Simulation summary

* cleavage of the Zr–O bond by H2O2 (O–O bond retained) in water for the Zr(OH)2F-OZr(OH)3 cluster model of ZrO2, 3 additional explicit water molecules, 1 M etchant, pathway in which the metal first binds the incoming group: ωB97M-V/C-PCM//B3LYP-D4 (remark: this method missed its lab check; the change with temperature is unreliable; the metal has fewer neighbors than in many solids, so may react far more easily than its film; the metal may hold too few waters; ωB97M-V's barriers on metals are below measured ones; forms with a further bridge, which can be much lower, were left out) decadic logarithm of the Eyring–Polanyi rate per bond in s⁻¹ at 80 °C with etchant at 1 mol dm⁻³ 3.5